Computed values

According to r²SCAN ΔSCF on r²SCAN+rVV10 geometries, a surface Ti atom (bonded to 5 N, and to O of the adsorbate; level with the adsorbate-free surface's top heavy atom; one of 2 alike) beside reacted tBuCOOH (split into C5H9O2 (on Ti) and H (on Ti)) on bare TiN(100) (coverage 0.86 per nm²) (remark: its lab check passed, but had no case like this; other products may be lower) has a binding energy offset of the titanium 2p3/2 photoemission peak from the substrate's own peak of 0.41 eV, an initial-state part of BE(Ti 2p3/2) − BE(substrate Ti 2p3/2) of 0.49 eV and a core-hole screening contribution to the Ti 2p3/2 BE shift relative to the substrate signal of -0.08 eV.
At the rev-vdW-DF2//r²SCAN+rVV10 level, CO2 adsorbed on hydroxylated wurtzite ZnO(10-10), with 3.0 terminal OH, 3.0 bridging OH and 3.0 H2O per nm² (coverage 0.75 per nm², reacted: CHO3 (with OH from the surface, on Zn)) (remark: not checked against measurements; other products may be lower) shows a reactive adsorption energy E<sub>ads</sub> vs. gas-phase adsorbate (more negative = stronger binding) of -0.42 eV.
According to LAK on r²SCAN geometries, a Zn atom (bonded to 4 O; to 5 O without the defect; 2.04 Å from the defect) at an O vacancy (charge 0; the missing O was bonded to 1 Ga and 3 Zn; nearest metals Zn at 1.4 Å, Ga at 1.6 Å, Zn at 2.0 Å, Zn at 2.0 Å and Ga at 3.1 Å) in a-InGaZnO (In:Ga:Zn = 1:3:2) (remark: such values missed their lab check; a learned potential made the glass) has a nuclear quadrupole coupling constant C_Q of ⁶⁷Zn of 24.9 MHz.
At the DFT-r2SCAN level, a sodium-on-hafnium substitution (Na<sub>Hf</sub>) in baddeleyite-type hafnium(IV) oxide (total magnetization (μB): 1 for q = -2, 0 for q = -3) (remark: one charge is never the lowest (negative U); this method missed its lab check) shows a (2−/3−) triple acceptor level above the valence band of 0.67 eV and a (2−/3−) triple acceptor level below the conduction band of 3.91 eV.
At the ωB97X-D3(BJ) level, gaseous Ru(CO)3(NMe3)⁻ (doublet, anion of: tricarbonyl(trimethylamine)ruthenium) shows a vibrational zero-point energy of 3.991 eV.
According to PBE0-D3(BJ)//ωB97X-D3(BJ), the gas-phase ion-pair formation e⁻ + SnHMe3 → SnHMe2⁺ + CH3⁻ + e⁻ (remark: not checked against measurements) has a 0 K thermochemical threshold energy of 9.61 eV.
At the DFT-HSE06 level, the zinc–arsenic complex (Zn<sub>Si</sub>–As<sub>Si</sub>) in diamond cubic elemental silicon (charge +1, spin 1, about C3v symmetry, nucleus: As with 3 Si at 2.39 Å and 1 Zn at 2.44 Å, part of the defect, 2.44 Å from the atom with the most spin) (remark: the ground state is unsure; probably depends on the cell's size; rough, as it's sensitive to the k-mesh; the isotropic part lacks core polarization; in a test radical the isotropic part was over 25% off the all-electron value) shows a ⁷⁵As isotropic hfcc of -21.0 MHz and a b(⁷⁵As) (anisotropic hf term, A∥ = a + 2b) of -1.68 MHz.
According to scalar-relativistic LDA, a neutral P atom interacting with a neutral Se atom in vacuum (lowest electronic state found, relative to the separated-atom limit) (remark: not checked against measurements) has an interaction energy at a separation of 0.5 Å of 1023.8 eV, an interaction energy at a separation of 0.6 Å of 571.9 eV, an interaction energy at a separation of 0.7 Å of 331.1 eV, an interaction energy at a separation of 0.8 Å of 204.3 eV, an interaction energy at a separation of 0.9 Å of 132.1 eV and an interaction energy at a separation of 1 Å of 86.96 eV.
At the PBE0-D3(BJ) level, gaseous AlH3(N(CH3)3) shows an Al-L bond length (L = N donor atom, central Al) of 2.051 Å, an Al-L bond length (L = H donor atom, central Al) of 1.605 Å, a q(Al) from IAO population analysis, central atom of 0.51 e and a net Bader charge on the Al center of 2.27 e.
At the r²SCAN+rVV10 level, the removal of one surface atom as TiCl4(g) on rearranged form of bare C54-TiSi2(001), after adsorbing 15.3 Cl per nm² (in-plane supercell area: 1.57 nm2) (remark: not checked against measurements; a rebuilt layer, which a real surface needn't reach; an upper bound) shows a ΔE<sub>removal</sub> at the most favorable site found, with any ligands drawn from the surface of 0.64 eV.
According to transition-state theory on rev-vdW-DF2//r²SCAN+rVV10, the reaction [C2H3O2]* + Zr(NMe2)4 → NMe2* + [C2H3O2]Zr(NMe2)3 (Zr(NMe2)4 = tetrakis(dimethylamido)zirconium) at a full inhibitor layer of acetic acid (bound by AcOH + OH* → C2H3O2* + H2O; 3.4 per nm²), less one molecule per cell, on a-SiO<sub>2</sub> (4.1 OH/nm²) (A = 1.45 nm², P = 10 Pa) (remark: not checked against measurements; an unconfirmed saddle; one patch of a glass that a learned potential made; the slab has a lower form; with estimated vibrations) has a log10 k<sub>fwd</sub> (k<sub>fwd</sub> in s⁻¹, adsorbed reactant) at 250 °C of 9.6.
According to PBE0-D3(BJ)//ωB97X-D3(BJ), the gas-phase dissociative ionization e⁻ + SnMe(OMe) → Sn(OMe)⁺ + CH3 + 2 e⁻ (remark: not checked against measurements) has a 0 K thermochemical threshold energy of 8.87 eV.
According to RPBE, a lone Ir ad-atom on Cu(111) (unreacted on the surface) (remark: the same calculation in r2SCAN+rVV10 missed its lab check) has an adatom adsorption energy vs. free atom, sign chosen so that positive means bound of 3.59 eV.
At the DFT (LDA) level, anatase-phase TiO<sub>2</sub> with 2 Ti replaced by La and 2 O replaced by F in a cell of 8 formula units (space group P-1, lowest-energy configuration sampled, fully relaxed at zero pressure, a ≤ b in the parent anatase frame) (remark: the same calculation in PBEsol on the r2SCAN+rVV10 structure missed its lab check; the anatase cell is partly reconstructed) shows an optical dielectric constant ε<sub>opt</sub> (E ∥ a) of 5.15, a high-frequency dielectric constant along b of 5.66 and an electronic (ion-clamped) permittivity along c of 5.48.
According to DFT (LDA), P42/nmc tetragonal Hf<sub>0.5</sub>Zr<sub>0.5</sub>O<sub>2</sub>, Yb on 18.8% of cation sites, compensating O vacancies on 4.69% of O sites (zero pressure, one Hf<sub>13</sub>Zr<sub>13</sub>Yb<sub>6</sub>O<sub>61</sub> SQS) (remark: not checked against measurements; nearer to cubic than to tetragonal) has a minimum pseudocubic lattice parameter of 5.057 Å, a pseudocubic lattice parameter b<sub>pc</sub>, with a<sub>pc</sub> ≤ b<sub>pc</sub> ≤ c<sub>pc</sub> of 5.063 Å and a longest pseudocubic lattice parameter of 5.066 Å.
At the DFT-r2SCAN level, an In atom (neighbours O at 2.00, 2.01, 2.11, 2.35 and 2.58 Å; nearest metal In at 3.36 Å; 4.61 Å from the defect) at an O vacancy (charge +1; the missing O was bonded to 3 Ga; nearest metals Ga at 1.9 Å, Ga at 1.9 Å, Ga at 2.2 Å, Ga at 2.9 Å and Zn at 3.4 Å) in amorphous InGaZnO4 (cooled at 3 K/ps) (remark: a learned potential made the glass; this form is never the stable one in HSE06) shows a s-projected atomic spin population (PAW sphere) of -0.001 electrons, a l = 1 projected spin population in the atom's PAW augmentation sphere of -0.001 electrons and a n<sub>d</sub>↑ − n<sub>d</sub>↓ in the atom's PAW sphere of 0.001 electrons.
At the rev-vdW-DF2 level, inward hopping of F atoms at the NiSi(111) surface with Ni/Si termination (axes b < a < c, 1.3 F atoms/nm², from its most stable site on the surface to that up to 2.15 Å deep) (remark: not checked against measurements; a whole plane shifted sideways, so it may depend on the slab's size; the saddle leads to a state with a displaced host atom) shows a kinetic prefactor (300 °C) of 5.3e+12 s⁻¹.
According to r²SCAN+rVV10, tetragonal (P42/nmc) ZrO<sub>2</sub> with uncompensated O vacancies on 3.12% of the O sites (Zr<sub>32</sub>O<sub>62</sub> cell at its equilibrium lattice parameters) (remark: not checked against measurements) has a bulk modulus K (VRH) of 194 GPa and a shear modulus G (VRH) of 76 GPa.
At the rev-vdW-DF2 level, the Langmuir–Hinshelwood reaction of N<sub>2</sub>H<sub>4</sub>* with Br* yielding NH<sub>2</sub>NH* and HBr* on N-terminated epsilon-TaN(10-11) (remark: not checked against measurements) shows a surface reaction energy ΔE, each adsorbate in its own cell of 1.25 eV.
At the HISS level, a stack of SiO2 on relaxed Si0.75Ge0.25(001) (interface (2)) (remark: one small model of the interface; the alloy is an ordered stand-in; the same calculation in HSE06 missed its lab check) shows a VBO (VBM of Si<sub>0.75</sub>Ge<sub>0.25</sub> minus VBM of amorphous SiO<sub>2</sub>) of 4.54 eV and a CBO, CBM of a-SiO<sub>2</sub> minus CBM of Si<sub>0.75</sub>Ge<sub>0.25</sub> of 2.73 eV.
At the harmonic transition-state theory on RPBE//rev-vdW-DF2 level, loss of one Cl atom from adsorbed AlCl4 to the surface, forming AlCl3* and Cl*, on Al-terminated Al3Ta(110) shows a log10(k<sub>1</sub>/s⁻¹), forward step, T = 200 °C of 12.2, a log10(k<sub>1</sub>/s⁻¹), forward step, T = 300 °C of 12.2, a log10(k<sub>1</sub>/s⁻¹), forward step, T = 400 °C of 12.3 and a lg(k<sub>rev</sub>/s⁻¹) at 300 °C, site-normalised, unit coverages of 8.6.
At the scalar-relativistic ωB97M-V level, a neutral Si atom interacting with a neutral Bi atom in vacuum (lowest electronic state found, relative to the separated-atom limit) (remark: not checked against measurements) shows an interaction energy at a separation of 0.6 Å of 981.5 eV, an interaction energy at a separation of 0.7 Å of 595.1 eV, an interaction energy at a separation of 0.8 Å of 365.8 eV and an interaction energy at a separation of 0.9 Å of 227.7 eV.
According to r²SCAN+rVV10//rev-vdW-DF2, cyclo[CH2CH2CH2CH2CH2CH] adsorbed on Si-terminated hexagonal MoSi2(10-11) (remark: the same calculation in rev-vdW-DF2 missed its lab check) has a reaction energy of formation from gaseous CH<sub>4</sub> and gaseous H<sub>2</sub> of 3.99 eV.
At the DFT-r2SCAN level, an ordered alloy with Y substituting for 1 of 6 Al atoms in AlN (aluminium nitride) (P6<sub>3</sub>mc) (wurtzite, charge-neutral Al<sub>5</sub>YN<sub>6</sub> supercell, space group P31m, uniaxial tension along [0001], other stress components relaxed) shows a relative change in volume ΔV/V<sub>0</sub> under 1% tensile strain of 0.5 %, a relative change in volume ΔV/V<sub>0</sub> under 2.5% tensile strain of 1.4 %, a relative change in volume ΔV/V<sub>0</sub> under 5% tensile strain of 2.9 %, a relative change in volume ΔV/V<sub>0</sub> under 7.5% tensile strain of 4.5 %, a relative change in volume ΔV/V<sub>0</sub> under 10% tensile strain of 6.2 % and a relative change in volume ΔV/V<sub>0</sub> under 12.5% tensile strain of 8.0 %.
According to LAK on r²SCAN geometries, a Ga atom (bonded to 4 O; 2.70 Å from the defect) at an O vacancy (charge +2; the missing O was bonded to 2 Ga and 1 Zn; nearest metals Zn at 2.7 Å, Ga at 2.7 Å, Ga at 3.1 Å, Zn at 3.7 Å and Ga at 3.8 Å) in amorphous Ga-Zn mixed oxide with a molar Ga-to-Zn ratio of 1:1 (remark: such values missed their lab check; a learned potential made the glass; the sign means little, as η is near 1) has a ⁷¹Ga NMR quadrupolar coupling parameter C_Q of 21.5 MHz.
At the PBE0-D3(BJ)//ωB97X-D3(BJ) level, the gas-phase dissociation HfF4(SMe2) → HfF3(SMe2) + F (remark: not checked against measurements) shows an energy required to break the bond at T = 0 K of 6.82 eV.
At the transition-state theory on HSE06-D3(BJ)//r²SCAN+rVV10 level, HfCl4 adsorbed on a full inhibitor layer of pyridine (bound by pyridine + H* → C5H6N*; 1.4 per nm²), less one molecule per cell, on a-TiO<sub>2</sub> (4.1 OH/nm²) (1.46 nm² periodic slab model) (remark: not checked against measurements; one patch of a glass that a learned potential made; with estimated vibrations) shows an Arrhenius E<sub>a</sub> for molecular desorption at 250 °C of 2.66 eV, a 150 °C rate constant for desorption as the intact molecule, as log10(k/s⁻¹) of -13.6, a 250 °C rate constant for desorption as the intact molecule, as log10(k/s⁻¹) of -7.5 and a 350 °C rate constant for desorption as the intact molecule, as log10(k/s⁻¹) of -3.4.
At the RPBE on r²SCAN geometries level, Nb_Ta in a-Ru<sub>50</sub>Ta<sub>50</sub> (site average) (remark: not checked against measurements; a learned potential made the glass; only 2 sites gave a value; sites were chosen for an easy hop of the host's atom) shows an E<sub>bind</sub> to an adjacent Ta vacancy (> 0 for attraction) of 0.01 eV and a migration barrier into a neighboring Ta vacancy of 0.74 eV.
According to DFT-HSE06, aluminum at an interstitial site (Al<sub>i</sub>) in zinc-blende carborundum (Δμ<sub>i</sub> = 0 for all elements, relative to the elemental phases) (remark: a lower state may be missing; not checked against measurements) has a formation energy with the Fermi level at midgap of 4.54 eV, a thermodynamically stable charge state at E<sub>F</sub> = E<sub>VBM</sub> + E<sub>g</sub>/2 of 3 e, a formation energy in the +3 charge state with the Fermi level at the valence band maximum of 1.20 eV, a formation energy in the +2 charge state with the Fermi level at the valence band maximum of 2.79 eV and a formation energy in the +1 charge state with the Fermi level at the valence band maximum of 4.77 eV.
According to DFT-r2SCAN, fluorine at an interstitial site (F<sub>i</sub>) in c-boron nitride (most stable configuration on the diffusion path) (remark: depends on the cell's size; not checked against measurements) has a relaxation volume (charge state +1, electron reservoir at the VBM) of 10.6 Å³ and a relaxation volume ΔV<sub>rel</sub> of the +1 charge state, Fermi energy at the conduction band edge of 11.2 Å³.
According to r²SCAN+rVV10, a Pca2_1 ZrO<sub>2</sub> (111) slab in vacuum (10 cation layers) (bare slab, polar direction along c) (remark: not checked against measurements) has a cation sublattice layer spacing L7–L8 (L1 at the positive face of the polarization P) of 2.989 Å, a cation sublattice layer spacing L8–L9 (L1 at the positive face of the polarization P) of 2.984 Å and a cation sublattice layer spacing L9–L10 (L1 at the positive face of the polarization P) of 2.968 Å.
According to LAK, Pd<sub>3</sub>Te<sub>2</sub> (Cmcm) (at the r2SCAN equilibrium geometry, lattice constants ordered a < c < b) has a ρλ along the a axis at constant λ of 11.7 ×10⁻¹⁶ Ω m², a ρλ along the b axis at constant λ of 21.3 ×10⁻¹⁶ Ω m², a product of bulk resistivity and electron mean free path for current along c, with constant mean free path of 10.3 ×10⁻¹⁶ Ω m² and a constant-mean-free-path ρλ (harmonic mean over the three principal axes) of 13.1 ×10⁻¹⁶ Ω m².